Sn2Ge3Si3 [Cm, No. 8] (ε_[100] = -0.5%, uniaxial) was studied in DFT (PBE), where its longest Ge bond length in the first coordination shell equals 2.659 Å and its mean transverse strain ε_trans equals 0.094 %.